First-principles data

According to r2SCAN meta-GGA, La<sub>5</sub>Pd<sub>2</sub>O<sub>12</sub> in #12 has a rms displacement at 298 K (La, a) of 0.068 Å, a rms displacement at 298 K (La, b) of 0.070 Å, a rms displacement at 298 K (La, c) of 0.074 Å, a rms displacement at 298 K (Pd, a) of 0.059 Å, a rms displacement at 298 K (Pd, b) of 0.057 Å and a rms displacement at 298 K (Pd, c) of 0.064 Å.
According to r2SCAN meta-GGA, Ti<sub>8</sub>CN<sub>7</sub> in #225 (remark: without LO-TO splitting) has a highest zone-center phonon of 677 cm-1.
According to r2SCAN+SOC, PtSiSb in Pbca (remark: The undoped crystal's own electrons and holes change the coefficient by 10 μV/K or more up to 10¹⁸ per cm³ at 300 K, up to 10¹⁹ at 600 K and up to 10²⁰ at 900 K, and the second set's often at heavier doping and lower temperature too. Those values hang on the gap, and on giving electrons and holes the same relaxation time. HSE06 gives these bands a gap of 0.40 eV) has a undoped carriers of each sign (300 K) of 3.2e+17 per cm³, a undoped carriers of each sign (600 K) of 9.5e+18 per cm³ and a undoped carriers of each sign (900 K) of 4e+19 per cm³.
At the r2SCAN meta-GGA level, TiSnO4 in I41md shows a highest polar longitudinal frequency of 771 cm-1.
At the r2SCAN+U level, MgNi<sub>4</sub>O<sub>8</sub> in #166 (at 600 K) shows a median free path (heat carriers) of 28 nm, a median speed (heat carriers) of 4.5 km/s and a median lifetime (heat carriers) of 5.3 ps.
At the r2SCAN meta-GGA level, Y6Mg5In in Cmmm shows a phonon energy below which half of the resistivity at 77 K lies of 11 meV.
According to r2SCAN meta-GGA, itsiite (Ba<sub>2</sub>CaSi<sub>4</sub>B<sub>2</sub>O<sub>14</sub>) (remark: signs depend on the cell's orientation) has a second-harmonic coefficient (d14) of -0.66 pm/V.
At the r2SCAN meta-GGA level, Sr6Sc2Al4O15 in C2 shows an elastic constant (C46) of 1.9 GPa.